We ran DFT-r2SCAN on the 99Ru Mössbauer spectrum of Ta<sub>6</sub>Mn<sub>5</sub>Ru (space group Immm, No. 71) and found that its isomer shift against Ru metal (Ru) is 0.16 mm/s, its quadrupole coupling (Ru) is 0.08 mm/s, its field gradient Vzz (Ru) is 0.97 ×10²¹ V/m² and its field gradient's asymmetry (Ru) is 0.82. We ran r2SCAN+rVV10 on LiSc<sub>2</sub>Te<sub>3</sub> (space group Immm, No. 71) and found that its colour CIELAB (L*) is 62, its colour CIELAB (a*) is 0.00, its colour CIELAB (b*) is -8 and its colour CIELAB (C*) is 8.